With DFT-PBEsol, we obtain for RhCo3(311) (space group Pm-3m) (4.3 Å thick) a net magnetic moment of 1.62 μB per atom.

Calculations on HfVS2Se2 (space group C2/m) with HSE06+D3(BJ) (remark: doubtful: the cells may be in different spin or electronic states, so their differences needn't come from the stated change) yield a net magnetic moment of 0.18 μB per atom.